BeB2 [F-43m] | diffusion Monte Carlo on cohesion (with LDA's fixed nodes, against r2SCAN) | diffusion Monte Carlo correction to the cohesive energy -0.31 eV per atom
boron oxyfluoride (BOF) [No. 31] | HSE06+D3 | theoretical VBM–CBM gap 11.18 eV